Computed values

Formula & Case & Functional & Remark & Result \\
\hline
TaN(001)/a-SiO$_{2}$/TaN(001) MIM structure with 4.0 added oxygen atoms per nm² & O on N's site (in the electrode's outer plane; nearest its centre are O at 0.0 Å, Ta at 2.2 Å and Ta at 2.3 Å) in a stack & PBEsol on r²SCAN geometries & atoms' shifts narrowly missed their lab check; one small model of the interface & mean initial-state N 1s core-level shift (CLS) in binding energy due to the defect for 2 atoms at 2.9 Å from its centre (lower in value of 2 inequivalent sets there) -0.01 eV; initial-state N 1s BE shift due to the defect for the atom with the higher of 2 distinct values 2.9 Å from its center 0.10 eV; defect-induced N 1s core-level binding energy shift (initial-state approximation, single atom at 3.0 Å from the defect centre, lower-valued of 2 groups there) -0.01 eV; defect-induced N 1s core-level binding energy shift (initial-state approximation, mean of 2 atoms at 3.0 Å from the defect centre, higher-valued of 2 groups there) 0.10 eV; defect-induced initial-state ΔE$_{B}$(N 1s) for one atom at a distance of 3.1 Å from the defect center 0.06 eV; defect-induced initial-state ΔE$_{B}$(O 1s) for one atom at a distance of 3.1 Å from the defect center 0.17 eV \\
Al$_{2}$O$_{3}$/GaN(0001) interface & N vacancy with added F (charge 0; 0.4 Å into the GaN from the interface at the Ga face (0001) of GaN; nearest its centre are F at 0.0 Å, Ga at 1.9 Å and Ga at 2.0 Å) in a stack & PBEsol on HSE06 geometries & atoms' shifts narrowly missed their lab check; one small model of the interface; the glass has partly ordered & defect-induced initial-state ΔE$_{B}$(N 1s) for one atom at a distance of 3.4 Å from the defect center 0.32 eV; defect-induced initial-state ΔE$_{B}$(Al 2p) for one atom at a distance of 3.5 Å from the defect center 0.00 eV; defect-induced initial-state ΔE$_{B}$(N 1s) for one atom at a distance of 3.5 Å from the defect center 0.26 eV; defect-induced initial-state ΔE$_{B}$(O 1s) for one atom at a distance of 3.6 Å from the defect center 0.10 eV \\